rhombohedral Sn4CdSe2Te3 (space group #160) by HSE06 -> theoretical smallest direct gap 0.566 eV